First-principles data

## Pb2SnTi3O9 (space group P4/mmm)
DFT (PBE) results
hole mass (harmonic mean over directions): 0.452 m_e

## CuCoOSe (space group R3m)
DFT (PBEsol) results
remark: doubtful
hole mass (harmonic mean over directions): 3.436 m_e